Calculations on trigonal LaGeSbO6 (P312, trigonal) with hybrid DFT (HSE06) yield a calculated E_g^dir of 5.80 eV, a mass per unit volume of 6.00 g/cm³ and a formation energy with respect to competing phases of -42 meV per atom.

Calculations on Pd4SiSb (Pnma) with DFT (r2SCAN) yield a formation energy of the most stable exchange antisite pair of 0.62 eV.

Calculations on olivine-type Mg2SiSe4 with DFT (r2SCAN) yield a shear modulus G of 27 GPa and a modulus of elasticity of 68 GPa.

Calculations on SrH(OH) (P4/nmm) with hybrid DFT (HSE06) yield a net magnetization of 0.00 μB per atom.

With the study of a defect (r2SCAN, against HSE06's band edges), we obtain for an Y dopant on a Zr site in cubic Zr3Pt3Sb4 (I-43d, cubic) a mid-gap defect formation energy in the most favourable chemical-potential limit of 0.25 eV.

Calculations on hexagonal Y2O2S with DFT (r2SCAN) yield a heat of formation of -3.52 eV/atom.

Calculations on orthorhombic LaRhS3 (Pnma, orthorhombic) with hybrid DFT (HSE06) yield a calculated band gap E_g of 1.27 eV.

Calculations on Tl3ErSe3 (P21/m) with hybrid DFT (HSE06) (remark: 4f levels left out) yield a calculated band gap E_g of 1.37 eV.

Calculations on the (120) surface of Ta3P (P42/n) with DFT (r2SCAN) yield a specific surface energy of 2.61 J/m2.

Calculations on monoclinic Pb15HgO16 (Cm, monoclinic) with HSE06+D3 yield a calculated SOC-corrected band gap of 2.59 eV, a mass per unit volume of 10.01 g/cm³ and a formation energy with respect to competing phases of 38 meV per atom.

Calculations on orthorhombic La7BiTa8O8N16 (Fmm2, orthorhombic) with hybrid DFT (HSE06) yield a heat of formation of -1.90 eV/atom.

With DFT (r2SCAN), we obtain for the (113) surface of Hf3OsCu2 (P4/mmm) an E_vac − E_F of 3.45 eV.

Calculations on an In dopant on a Cd site in trigonal CdS2O6F2 (P-3, trigonal) with the study of a defect in HSE06 (with r2SCAN+rVV10's lattice and size correction) yield a defect acceptor ionization energy E_A − E_V calculated with HSE06 of 4.51 eV, a min(E_T − E_V, E_C − E_T) for the deepest defect level in HSE06 of 2.18 eV and a dopant donor ionisation energy from the conduction-band edge calculated with HSE06 of 2.18 eV.

Calculations on rhombohedral ZrFe6Ge4 (R-3m, rhombohedral) with DFT (r2SCAN) yield a largest atomic magnetic moment of 2.72 μ_B, a saturation magnetisation μ_0M_s of 0.00 T, an unsigned degree of spin polarisation at E_F of 0.00 % and a FM stabilisation energy against the most favourable competing order of -14 meV per magnetic atom.

With DFT (r2SCAN), we obtain for an interstitial F atom in monoclinic Hf6C5 (C2/m, monoclinic) a binding energy of a single interstitial F atom of 4.48 eV, a ΔV_rel(F_i) of 2.3 Å^3 and a Δμ_tot of the cell upon incorporation of a single F atom of 0.00 μ_B.

With DFT (r2SCAN), we obtain for monoclinic Na2PtH2F8 (C2/m, monoclinic) a shear modulus G of 18 GPa and a modulus of elasticity of 46 GPa.

With DFT (r2SCAN), we obtain for tetragonal Pt3Ge (I4/mcm, tetragonal) an elongation of the Wulff polyhedron of 1.08, a degree of flatness of the equilibrium particle shape of 1, a Wulff area fraction of the main facet family of 48.6 %, a mean surface energy of the equilibrium morphology of 1.42 J/m2, an energy of formation for a particle 5 nanometres in size of -0.137 eV/atom and a sphericity of the equilibrium crystal shape of 0.95.

Calculations on the (111) cubic Lu2O3 surface (Ia-3, cubic) with DFT (r2SCAN) yield a VBM depth below vacuum of 5.67 eV.

Calculations on NiV2S4 (P-3m1) with r2SCAN+rVV10 yield a V/N of 14.9 Å³ per atom.

With r2SCAN+rVV10, we obtain for the (20-21) surface of NiAs-type VP (P63/mmc) a specific surface energy of 2.05 J/m2.

With hybrid DFT (HSE06), we obtain for orthorhombic Ca3Mo2O7 (Cmc21, orthorhombic) a calculated band gap E_g of 1.62 eV.

Calculations on tetragonal Er2Ni2In (P4/mbm, tetragonal) with DFT (r2SCAN) yield a shear modulus G of 42 GPa and a modulus of elasticity of 109 GPa.

Calculations on Mn3O4 (I41/amd) with DFT (r2SCAN) yield a shear modulus G of 48 GPa and a modulus of elasticity of 130 GPa.

With r2SCANh, we obtain for monoclinic ZrGe11N16 (Pm, monoclinic) a calculated band gap E_g of 3.44 eV.

Calculations on PbTiO3 (Amm2) with hybrid DFT (HSE06) yield a calculated band gap E_g of 3.09 eV.

Calculations on rhombohedral Sb3AsTe3 (R3m, rhombohedral) with r2SCAN+rVV10 yield a heat of formation of -0.07 eV/atom.

Calculations on tetragonal Sr3Mn2O6 (I4/mmm, tetragonal) with DFT (r2SCAN) yield a mass per unit volume of 5.31 g/cm³, a formation energy with respect to competing phases of 22 meV per atom and a crystal binding energy relative to isolated atoms of 5.32 eV/atom.

Calculations on Tl2MnCl4 (I4/mmm) with r2SCAN+rVV10 yield a largest atomic magnetic moment of 4.34 μ_B, a saturation magnetisation μ_0M_s of 0.00 T and a FM stabilisation energy against the most favourable competing order of -61 meV per magnetic atom.

With hybrid DFT (HSE06), we obtain for hexagonal Ba4Nb2O9 (P63/m, hexagonal) a smallest vertical energy difference, up to 5 eV, between the electron band and the next band near the conduction band edge in HSE06 of 0.01 eV.

With PBEsol, for its lowest face, we obtain for rock-salt ZrN a surface energy of 1.63 J/m2 and a work function Φ of 2.33 eV. In the lab, ZrN (Fm-3m) shows a work function of 3.9 eV.

With DFT (r2SCAN), we obtain for CaNb4O8 (Cm) a shear modulus G of 98 GPa and a modulus of elasticity of 249 GPa.

Calculations on orthorhombic V2MoO8 (Cmm2, orthorhombic) with hybrid DFT (HSE06) yield a calculated E_g^dir of 2.61 eV and a calculated SOC-corrected band gap of 2.12 eV.